| Compound | Symmetry | Case | Method | Remark | ⁹¹Zr dipolar hyperfine term T (A∥ = a$_{iso}$ + 2T) [MHz] |
|---|---|---|---|---|---|
| monoclinic ZrO2 | P21/c | Cl on O's site next to Ga on Zr's site, charge -1, spin 1/2, on the O site with 3 Zr at a mean 2.09 Å, about C1 symmetry, nucleus: Zr with 7 O at 2.03 to 2.32 Å, 3.97 Å from the atom with the most spin | PBEsol on HSE06 geometries | hardly checked against measurements for such a metal; this charge is never the stable one; the orbital term is left out, and may be large; the isotropic part lacks core polarization | 1.19 |